First-principles data

* NaHSe (sodium hydroselenide) (space group I4mm): rev-vdW-DF2 heat of formation -0.5 eV per atom; vs expt.: NaHSe (II, R-3m): formation enthalpy = -27.8 kcal/mol, or -0.402 eV/atom
* LaLuO₈V₂ (space group I4̄m2): PBEsol heat of formation -3.1 eV per atom
* In₂SSe₅Y₂ (space group Cm): HSE06+D3(BJ) heat of formation -1.4 eV per atom
* Ti3Mo2Si2C7 (space group R3m): SevenNet-0 (machine-learned potential) heat of formation -0.1 eV per atom